gaseous ZrCl3(OMe), name: trichloro(methoxo)zirconium; ωB97M-V//ωB97X-D3(BJ); Zr 4d weight in the excess-electron MO of the relaxed anion 68 %; Zr 5s weight in the excess-electron MO of the relaxed anion 14 %; Cl 3p weight in the excess-electron MO of the relaxed anion 9 %; fraction of the excess-electron orbital not spanned by the occupied free-atom shells at the anion equilibrium geometry 7 %; r_rms (added-electron orbital, anion at its optimized geometry) 1.7 angstrom
gaseous Zr(NEtMe), name: (ethylmethylamido)zirconium; ωB97M-V//ωB97X-D3(BJ); Zr 4d weight in the excess-electron MO of the relaxed anion 91 %; fraction of the excess-electron orbital not spanned by the occupied free-atom shells at the anion equilibrium geometry 6 %; r_rms (added-electron orbital, anion at its optimized geometry) 1.7 angstrom